magnesium cadmium zinc oxide (MgCdZn8O10) in Cmmm was studied in LDA (remark: doubtful: it includes the strain energy of another functional's geometry), where its energy of mixing from MgZn4O5 and CdZn4O5 in the I4/mmm structure equals 8.928 meV/atom.